V_O near the interface of orthorhombic Hf0.5Zr0.5O2 with its (100) face on amorphous Al2O3 (z = 0.1 Å into a-Al2O3 (z = 0 at interface 2), bonding neighbors: 2 Al, 1 Hf, 1 Zr) was studied in TASK (remark: one site in one model; a lower structure may be missing; the same calculation in HSE06 missed its lab check), where its transition level above valence band of orthorhombic Hf0.5Zr0.5O2 (+2/0) equals 3.98 eV. an O vacancy with 2 N in place of 2 O beside it near the interface of orthorhombic Hf0.5Zr0.5O2(100) on amorphous SiO2 (depth into orthorhombic Hf0.5Zr0.5O2 from interface 1: 0.3 Å) was studied in r2SCAN (remark: one site in one model; a metastable level in HSE06; the same calculation in HSE06 missed its lab check), where its transition level above valence band of orthorhombic Hf0.5Zr0.5O2 (-1/-2) equals 2.94 eV.